{"compound": "UNCl", "space_group": "P4/nmm", "method": "HSE", "largest spin moment on one atom [μB]": 1.939}
{"compound": "orthorhombic La₂NiGaSi₂", "space_group": "Imm2", "method": "HSE", "density of states within about 0.2 eV of the Fermi level [states/eV per atom]": 0.367}
{"compound": "tetragonal MgMoPt₆", "space_group": "P4/mmm", "system": "neutral magnesium on the platinum site (Mg_Pt) (next to 4 Mo and 8 Pt), 32-site supercell", "method": "GGA-PBEsol", "density of states within about 0.4 eV of the Fermi level [states/eV per atom]": 0.614}
{"compound": "monoclinic FrRbO₄", "space_group": "C2/m", "system": "(010)-oriented surface, 4.3 Å thick film", "method": "r²SCAN", "mean distance to the nearest neighbour [Å]": 1.847, "distance between the film's outermost nuclei [Å]": 2.422, "shortest distance between two atoms [Å]": 1.330}
{"compound": "trigonal Bi₄As₂S₃", "space_group": "P3̄m1", "system": "neutral sulfur vacancy (V_S) (3-fold site), vs. pure elements, 36 atoms/cell", "method": "optB88-vdW", "formation energy [eV]": 1.5}
{"compound": "orthorhombic Ag₂SbAsSe₂", "space_group": "Pmn2₁", "method": "PET-OMAD-S (machine-learned potential)", "formation energy [eV per atom]": 0.0}
{"compound": "Fe4Co3", "space_group": "I4/mmm", "method": "GGA-PBEsol", "volume [Å³ per atom]": 11}
{"compound": "antiperovskite La₃InO", "system": "neutral lanthanum vacancy (V_La), 40-site supercell", "method": "GGA-PBEsol", "density of states within about 0.4 eV of the Fermi level [states/eV per atom]": 0.695}
{"compound": "tetragonal PrCoGe₃", "space_group": "I4mm", "system": "(100)-oriented surface, 4.2 Å thick film", "method": "GGA-PBEsol", "remark": "doubtful", "work function [eV]": 4.4}
{"compound": "tetragonal Fe₃Pt", "space_group": "I4/mmm", "system": "(100)-oriented surface, 9.1 Å thick film", "method": "DFT-LDA", "density of states within about 0.2 eV of the Fermi level [states/eV per atom]": 1.316, "spin polarisation near the Fermi level [%]": -31.18, "largest spin moment on one atom [μB]": 2.766}
{"compound": "hexagonal TiMo₂GaC₂", "space_group": "P6₃/mmc", "system": "neutral gallium on the carbon site (Ga_C), 48-site supercell", "method": "r²SCAN-L", "density of states within about 0.4 eV of the Fermi level [states/eV per atom]": 0.426}
{"compound": "orthorhombic IrIn₂BiO₈", "space_group": "Cmmm", "method": "HSE", "remark": "not the ground state", "magnetic moment [μB per atom]": 0.2}
{"compound": "TaNbMo2", "space_group": "Pmmm", "method": "r²SCAN", "lattice constant a [Å]": 3.216, "lattice constant b [Å]": 4.470, "lattice constant c [Å]": 4.640}
{"compound": "Ti2Sn", "space_group": "P63/mmc", "system": "Y substituting for Sn, 1 in 12", "method": "r²SCAN", "lattice constant a [Å]": 4.749, "lattice constant c [Å]": 5.658, "mean distance from the doped site to its 11 nearest neighbours [Å]": 3.031, "change in volume per atom [%]": 1.513}
{"compound": "rhombohedral TaMo₇", "space_group": "R3̄m", "method": "PET-OMat-S (machine-learned potential)", "remark": "without LO-TO splitting", "highest zone-center phonon [cm⁻¹]": 222}
{"compound": "monoclinic Mg₅Au₆Ga", "space_group": "C2/m", "system": "neutral magnesium on the gold site (Mg_Au) (next to 6 Au, 1 Ga and 7 Mg), 24-site supercell", "method": "HSE", "remark": "doubtful", "density of states within about 0.4 eV of the Fermi level [states/eV per atom]": 0.261}
{"compound": "tetragonal HfTaC₂", "space_group": "P4/nmm", "system": "(110)-oriented surface, 6.8 Å thick film", "method": "r²SCAN+SOC", "remark": "doubtful: it includes the strain energy of another functional's geometry", "surface energy [J/m²]": 1.7}
{"compound": "TiMoReS6", "system": "neutral Mo-on-S antisite (next to 2 Mo and 1 Ti) in a sheet, 27-atom cell", "method": "r²SCAN", "height between the outermost atoms [Å]": 3.441, "mean outward shift of the defect site's first shell of neighbours [Å]": 0.281, "largest shift of a host atom [Å]": 0.763}
{"compound": "monoclinic Pd₅Se₄", "space_group": "P2₁/c", "system": "(001)-oriented surface, 10.8 Å thick film", "method": "r²SCAN", "density of states within about 0.2 eV of the Fermi level [states/eV per atom]": 0.415}
{"compound": "hexagonal Zr₅In₃", "space_group": "P6₃/mcm", "system": "neutral interstitial zirconium (Zrᵢ), 32-site supercell", "method": "rMS-RPBEl", "density of states within about 0.4 eV of the Fermi level [states/eV per atom]": 0.994}
{"compound": "tetragonal CaIrGa₃", "space_group": "I4mm", "system": "(100)-oriented surface, 6.3 Å thick film", "method": "GGA-PBEsol", "remark": "doubtful: the cell's symmetry or starting geometry may have kept it from a lower structure", "surface energy [J/m²]": 1.1}
{"compound": "tetragonal Cr₈Rh", "space_group": "I4/mmm", "system": "(101)-oriented surface, 5.4 Å thick film", "method": "GGA-PBEsol", "surface energy [J/m²]": 3.4}
{"compound": "monoclinic Na₂InRhO₄", "space_group": "P2/m", "system": "substitutional cadmium impurity at the indium site (Cd_In), 1/4 substitution", "method": "r²SCAN", "lattice constant a [Å]": 5.499, "lattice constant b [Å]": 3.178, "lattice constant c [Å]": 5.626, "mean distance from the doped site to its 6 nearest neighbours [Å]": 2.281, "change in volume per atom [%]": 0.508}
{"compound": "tetragonal Ta₂Al", "space_group": "I4₁/amd", "system": "(001)-oriented surface, 19.4 Å thick film", "method": "rev-vdW-DF2", "remark": "doubtful: it includes the strain energy of another functional's geometry", "surface energy [J/m²]": 2.3}